First-principles data

| Formula | Space group | Method | E_f [eV per atom] |
|---|---|---|---|
| SrSc8As4Se6 | P2/m | r2SCAN meta-GGA | -1.84 |
| yttrium gold antimonide (Y3Au3Sb4) | I-43d | r2SCAN meta-GGA | -0.93 |
| TiMoAl2Si2 | F222 | r2SCAN meta-GGA | -0.38 |
| Zr4SiN2 | Cmcm | r2SCAN meta-GGA | -1.42 |
| magnesium vanadium boride (Mg2V4B9) | R-3m | r2SCAN meta-GGA | -0.62 |
| nickel indium antimonide (Ni2InSb) | P-6m2 | r2SCAN meta-GGA | -0.21 |
| rhodium iridium germanide (RhIr3Ge4) | Pm | r2SCAN meta-GGA | -0.40 |
| GeAs (germanium arsenide) | Cmce | r2SCAN meta-GGA | -0.05 |